Simulation summary

We ran r2SCAN on TiPd2Au2 (space group P21/m) and found that its principal component of the electric field gradient at the titanium site is -0.77 ×10²¹ V/m², its η of the EFG at Ti is 0.41, its size of the Ti NMR quadrupolar coupling C<sub>Q</sub> is 4.62 MHz and its highest Ti NQR frequency is 0.972 MHz.

When Mo2Cr3B4 (space group P21/c) is calculated with r2SCAN, the principal component of the electric field gradient at the molybdenum site is 4.71 ×10²¹ V/m², the η of the EFG at Mo is 0.30, the size of the Mo NMR quadrupolar coupling C<sub>Q</sub> is 2.51 MHz and the highest Mo NQR frequency is 0.740 MHz.

We ran r2SCAN+rVV10 on C<sub>16</sub>H<sub>12</sub>F<sub>3</sub>NO<sub>3</sub> (space group P-1) and found that its principal component of the electric field gradient at the nitrogen site is 2.41 ×10²¹ V/m², its η of the EFG at N is 0.72, its size of the N NMR quadrupolar coupling C<sub>Q</sub> is 1.19 MHz and its highest N NQR frequency is 1.11 MHz.

When Ir<sub>2</sub>NbSrZr (space group I-4m2) is calculated with r2SCAN, the principal component of the electric field gradient at the strontium site is 4.82 ×10²¹ V/m², the η of the EFG at Sr is 0.00, the size of the Sr NMR quadrupolar coupling C<sub>Q</sub> is 35.5 MHz, the highest Sr NQR frequency is 5.92 MHz, the principal component of the electric field gradient at the zirconium site is 12.7 ×10²¹ V/m² and the η of the EFG at Zr is 0.00.

When Pd7AgGa2 (space group I4/mmm) is calculated with r2SCAN, the principal component of the electric field gradient at the silver site is 0.57 ×10²¹ V/m², the η of the EFG at Ag is 0.00, the principal component of the electric field gradient at the gallium site is -0.15 ×10²¹ V/m², the η of the EFG at Ga is 0.00, the size of the Ga NMR quadrupolar coupling C<sub>Q</sub> is 0.618 MHz and the highest Ga NQR frequency is 0.309 MHz.

We ran r2SCAN+rVV10 on Br<sub>6</sub>Cs<sub>2</sub>HgSe (space group I4/mmm) and found that its principal component of the electric field gradient at the cesium site is -0.089 ×10²¹ V/m², its η of the EFG at Cs is 0.00, its size of the Cs NMR quadrupolar coupling C<sub>Q</sub> is 0.0074 MHz, its highest Cs NQR frequency is 0.0016 MHz, its principal component of the electric field gradient at the selenium site is -92.5 ×10²¹ V/m² and its η of the EFG at Se is 0.00.

When Cl<sub>6</sub>CrCsPb (space group P312) is calculated with r2SCAN+U+rVV10, the principal component of the electric field gradient at the cesium site is -5.03 ×10²¹ V/m², the η of the EFG at Cs is 0.00, the size of the Cs NMR quadrupolar coupling C<sub>Q</sub> is 0.417 MHz, the highest Cs NQR frequency is 0.089 MHz, the principal component of the electric field gradient at the lead site is 10.4 ×10²¹ V/m² and the η of the EFG at Pb is 0.01.

When Co<sub>3</sub>Fe (space group P4/mmm) is calculated with r2SCAN, the principal component of the electric field gradient at the iron site is 2.21 ×10²¹ V/m² and the η of the EFG at Fe is 0.00.